a-InGaZnO$_{4}$, O atom (neighbours Ga at 1.89 Å (which has 4 O), Zn at 2.04 Å (4 O), In at 2.19 Å (5 O), In at 2.36 Å (6 O)), defect-free, quenched sample 1, 1 eV broadening, energy scale calibrated to ZnO's measured peak by LAK with a full core hole on r2SCAN geometries (remark: such values missed their lab check; a learned potential made the glass) -> O K-edge absorption threshold (taken at a cross-section of 0.25 Mb) 532.05 eV, spectral centroid E$_{c}$ of the oxygen K-edge absorption in the range 528 to 548 eV 538.30 eV, energy position of peak 1 of 4 in the O K-edge X-ray absorption near-edge structure 533.8 eV, O K-edge photoabsorption peak location (no. 2 of 4) 536.4 eV, hν at O K-edge XAS peak 3 of 4 538.3 eV, energy of the 4th of 4 peaks in the oxygen K-edge X-ray absorption spectrum 544.5 eV